Experimentally, Si4Zr5 (P41212) has a formation enthalpy of -195.3 kcal/mol (298 K). At the r²SCAN level, α-Si4Zr5 shows a heat of formation of -1.0 eV per atom.
At the r²SCAN+rVV10 level, the (02-21) surface plane of F5Sr2 in R-3m shows a surface formation energy of 0.4 J/m^2.
According to r²SCAN, for its lowest face, Cu6La5 in Cmmm has a specific surface energy of 0.64 J/m^2 and a Φ of 2.69 eV.
According to r²SCAN+rVV10, Li3S8Sc5 in R-3m has a heat of formation of -2.1 eV per atom.